Computed values

1. CH<sub>2</sub>CHC(CCH)CHC* on Ru(10-15): r2SCAN+rVV10//rev-vdW-DF2 (remark: the same calculation in rev-vdW-DF2 missed its lab check) formation energy (against CH4(g) and H2(g)) 6.31 eV
2. CH<sub>2</sub>CHC adsorbate on the Co/Si-terminated CoSi(100) slab with a pre-existing Si adlayer of 15.4 atoms nm⁻², A = 1.17 nm²: rev-vdW-DF2 (remark: this method missed its lab check on clean surfaces) formation energy (against CH4(g) and H2(g)) 2.91 eV, change in adsorption energy from the clean surface (positive if weaker) -0.29 eV